DFT results

Compound  Symmetry  System  Theory  Remark  Result
Cu3Au-type Ir₃Ta  -  -  HSE06  -  minimum optical phonon frequency ω_min at the Γ point (imaginary modes negative) 127.7 cm^-1
CuLaPdZn  No. 160  (112̄0)-plane biaxial strain: -2.4%  HSE06  -  mean density of states in a window of roughly ±0.2 eV centred on E_F 0.454 states/eV per atom; average electron speed at the Fermi level 6.111 10⁵ m/s; half-trace of the in-plane stress tensor (compression negative) -3.170 GPa
CuGeTi  No. 129  in the unit cell of ZrCuGe  BLYP  -  mean density of states in a window of roughly ±0.2 eV centred on E_F 0.640 states/eV per atom
HgMg₃S₃Te  No. 160  -  SevenNet-l3i5 (machine-learned potential)  -  atomic volume 26 Å3/atom
CdHg₃Se₈Zn₄  No. 156  -  GW (G0W0 from r2SCAN)  -  calculated energy gap 0.5 eV
Cl₆MnNaSc  No. 149  -  LDA  doubtful: it includes the strain energy of another functional's geometry  formation energy from the elements -1.9 eV per atom
Ru₂Si₂SrY  No. 99  in the unit cell of LaYRu₂Si₂  HSE06  -  mean density of states in a window of roughly ±0.2 eV centred on E_F 0.543 states/eV per atom
Cs₂F₄Nb  No. 139  -  PET-OMat-S (machine-learned potential)  -  bulk elastic modulus 31 GPa
AsYZn  No. 187  -  PET-OMat-S (machine-learned potential)  -  Hill-averaged shear modulus G_H 30.31 GPa; isotropic Young's modulus in the Voigt–Reuss–Hill (VRH) scheme 79.78 GPa; elastic stiffness coefficient c11 108.7 GPa; elastic stiffness coefficient c12 80.16 GPa; elastic stiffness coefficient c13 36.94 GPa; elastic stiffness coefficient c33 127.0 GPa
AsGa₂In₂N₃  No. 8  -  PET-OMat-S (machine-learned potential)  -  Hill-averaged shear modulus G_H 42.06 GPa; isotropic Young's modulus in the Voigt–Reuss–Hill (VRH) scheme 108.9 GPa; Poisson's ratio ν_H in the Hill approximation 0.295; H_V (empirical estimate) 6.351 GPa; longitudinal wave speed c_L in a polycrystal 4.869 km/s; v_t (polycrystal) 2.627 km/s
L21 Ru₂SiV  -  under 7.5 GPa  PBEsol  not the ground state  atomic volume 12 Å3/atom
Al₃Mg  No. 139  in the unit cell of VAl₃  PBEsol  -  minimum optical phonon frequency ω_min at the Γ point (imaginary modes negative) 233.4 cm^-1
Cu2CdSiSe4  Pmn21  +2% uniaxial strain along [100]  PBEsol  -  atomic volume 22 Å3/atom
SeZr₂  No. 194  -  HSE06  without LO-TO splitting  highest Γ-point phonon frequency 252 cm^-1
CdLiRbSSe  No. 20  -  PET-OMAD-S (machine-learned potential)  -  v_t (polycrystal) 1.687 km/s; θ_D from the mean sound velocity 191.8 K
BrH₄K₅  No. 71  -  LDA  doubtful: it includes the strain energy of another functional's geometry  formation energy from the elements -0.6 eV per atom
Ag₂In₂S₃Se  No. 5  -  HSE12  -  minimum optical phonon frequency ω_min at the Γ point (imaginary modes negative) 35.99 cm^-1
Mg2Zr2Au2AgZn  P-4m2  -  HSEsol  -  atomic volume 18 Å3/atom
Ag₂Cu₃Ni  No. 164  +2% [0001] uniaxial strain, lateral dimensions fixed  PET-OMAD-S (machine-learned potential)  -  minimum optical phonon frequency ω_min at the Γ point (imaginary modes negative) 45.81 cm^-1
F₄In₃LuO₄  No. 1  -  PBEsol  -  bulk elastic modulus 121 GPa
BaGaN  No. 129  -  HSE06  -  calculated energy gap 0.0 eV
TaB2  R-3m  -  PBEsol  -  elastic stiffness coefficient c13 123.5 GPa; elastic stiffness coefficient c33 732.6 GPa; elastic stiffness coefficient c44 212.0 GPa; Poisson's ratio ν_H in the Hill approximation 0.224; longitudinal wave speed c_L in a polycrystal 6.838 km/s; v_t (polycrystal) 4.080 km/s
CdMg₂PbSe₆Zn₂  No. 8  -  WC  doubtful: the cell and its end members may not have kept one structure  energy relative to the composition-weighted average of PbCd₃Zn₂Se₆ and PbMg₃Zn₂Se₆ in their Cm forms 6.460 meV/atom
scheelite-type LuVO4  I41/a  +1% biaxial strain in the (110) plane  PBEsol  -  ε(0) 17